Calculations on a 6-atom W cluster on bare TiN(100) (lowest form found, unreacted with the surface) with r2SCAN+rVV10 (remark: this method missed its lab check; a larger cell may hold a lower, longer shape; the program warned about an electronic state) yield an energy to detach one atom as an isolated adatom of 3.00 eV.

Calculations on the reaction Ru(EtCp)(NC4H4) → C11H12NRu* + H* (by C-H scission; Ru(EtCp)(NC4H4) = (ethylcyclopentadienyl)(pyrrolyl)ruthenium) on clean Mo(110) surface (A = 1.12 nm², P = 10 Pa) with transition-state theory on r2SCAN+rVV10 (remark: this method missed its lab check on sticking probabilities; the adsorbed molecule has a nearly broken bond; with estimated vibrations) yield a Arrhenius activation energy of the reaction from the adsorbed state (250 °C) of 0.42 eV, a log10 of the prefactor of the reaction from the adsorbed state in s⁻¹ (250 °C) of 12.5 and a log10 of the rate constant of the reaction from the adsorbed state in s⁻¹ (250 °C) of 8.4.

Calculations on the reaction Ir(acac)(CO)* → Ir(CO)* + acac* on Al/Ir-terminated IrAl(110) (acac: acetylacetonate) with harmonic transition-state theory on optB88-vdW//rev-vdW-DF2 (remark: the same calculation in rev-vdW-DF2 missed its lab check on barriers; the barrier may be far too high, as the path may not begin at the reactant's lowest pose) yield a log10 of the forward rate constant in s⁻¹ (200 °C) of 7.3, a log10 of the forward rate constant in s⁻¹ (300 °C) of 8.6, a log10 of the forward rate constant in s⁻¹ (400 °C) of 9.5 and a log10 of the backward rate constant in s⁻¹ (300 °C, per site at unit coverages) of 8.0.

With PBEsol ΔSCF on r2SCAN geometries, we obtain for a silicon antisite on the nitrogen site adjacent to a vacancy on the nitrogen sublattice in beta-Si3N4 (charge +2, on the N site with 3 Si at 1.73 to 1.74 Å and the N site with 3 Si at 1.73 Å, atom: Si with 1 N at 1.91 Å and 3 Si at 2.18 to 2.19 Å, part of the defect) (remark: such values missed their lab check; the frozen core may make Si's shifts 10 to 20% too large) a core-level Si 2p binding-energy shift (relative to the perfect crystal) of -1.83 eV.

Calculations on OH⁻-induced Ge–Ge cleavage of GeH2F-GeH3 in water (cluster model for Ge) (3 additional explicit H₂O, etchant at 1 mol L⁻¹, associative reaction path) with ωB97M-V/SMD//B3LYP-D4 (remark: this method missed its lab check; ωB97M-V's barriers for Ge and SiGe are far above those from measured etch rates) yield a gas-phase electronic part of the Gibbs energy barrier at 25 °C of 81.3 kJ/mol, a continuum solvation part of the Gibbs energy barrier at 25 °C of 26.9 kJ/mol, a zero-point part of the Gibbs energy barrier at 25 °C of -20.2 kJ/mol, a thermal enthalpy part of the Gibbs energy barrier at 25 °C of 0.5 kJ/mol and an entropic (-TΔS) part of the Gibbs energy barrier at 25 °C of -5.4 kJ/mol.

Calculations on H2O2 adsorbed on the Ir(111) surface with RPBE//rev-vdW-DF2 (remark: the same calculation in rev-vdW-DF2 missed its lab check) yield an adsorption energy (negative if bound) of -0.08 eV and a formation energy (against H2O(g) and H2(g)) of 3.42 eV.

Calculations on the gas-phase dissociative electron attachment e⁻ + AsCl2Br → AsClBr⁻ + Cl with ωB97M-V//ωB97X-D3(BJ) (remark: not checked against measurements; a ground state's spin is unsure) yield a thermochemical threshold energy at 0 K of 1.28 eV.

With RPBE//r2SCAN+rVV10, we obtain for the reaction PH3(g) + Cl* → PH2* + HCl(g) (exchange with a surface group; the two bonds swap partners) at a surface Si atom that is rebonded to a step on Cl-covered Si(001)-2×1 with rebonded SB steps (4.73 nm² cell) (remark: not checked against measurements; a higher saddle may lie on the way; the saddle covers only a later part of the step) an activation barrier (from the adsorbed state) of 1.20 eV, a transition-state energy (relative to the separated reactants) of 1.51 eV and a reverse barrier (from the adsorbed products) of 0.15 eV.

With ωB97M-V//ωB97X-D3(BJ), we obtain for the gas-phase dissociation Re(OMe) → Re + OCH3 (remark: not checked against measurements) a bond dissociation energy at 0 K of 2.74 eV.

With r2SCAN+rVV10//rev-vdW-DF2, we obtain for BCl_ads → B_ads + Cl_ads on the (111) surface of rhodium (remark: not checked against measurements; the slab's lower magnetic state isn't used) a reaction energy (each species adsorbed separately) of 0.03 eV.

With RPBE + defect scattering theory, we obtain for off-center N on the Al site in intermetallic Ni2Al3 (P-3m1) (Al site with multiplicity 1 and Wyckoff letter a) (remark: not checked against measurements) a residual resistivity in the dilute limit (averaged over directions) of 36.0 μΩ cm per at.%.

With ωB97M-V//ωB97X-D3(BJ), we obtain for the gas-phase dissociative electron attachment e⁻ + SnEtCl2 → SnEtCl⁻ + Cl (remark: not checked against measurements) a thermochemical threshold energy at 0 K of 1.39 eV.

Calculations on Ru(chd) adsorbed on Ru(0001) precovered with 1.9 C6H6 per nm² (1.59 nm² cell, chd: 1,3-cyclohexadiene) with optB88-vdW//rev-vdW-DF2 (remark: the same calculation in rev-vdW-DF2 missed its lab check on clean surfaces) yield a formation energy (against Ru(s), CH4(g) and H2(g)) of 5.87 eV.

With LAK on r2SCAN geometries, we obtain for Hf-doped β-Ga2O3 (C2/m, 2.5% of Ga sites substituted, 9.5×10²⁰ cm⁻³) (dopants: neutral and periodic, site neighbors: 6 O, lattice: undoped r2SCAN, SOC: off) (remark: not checked against measurements) a number of free electrons per dopant of 1.

Calculations on gaseous PI⁻ (doublet, anion of: phosphorus monoiodide) with ωB97X-D3(BJ) yield a zero-point energy of 0.020 eV and a harmonic wavenumber of 317 cm-1.

With DFT (r2SCAN), we obtain for GaN (gallium nitride) (P63mc) (wurtzite, (11-20)[0001] shear, all other stress components relaxed) (remark: past the first instability in r2SCAN) a strain normal to the plane (at 35% shear strain) of -6.3 %, a strain normal to the plane (at 36.8% shear strain) of -7.4 %, a strain normal to the plane (at 38.5% shear strain) of -8.6 % and a strain normal to the plane (at 39.4% shear strain) of -9.6 %.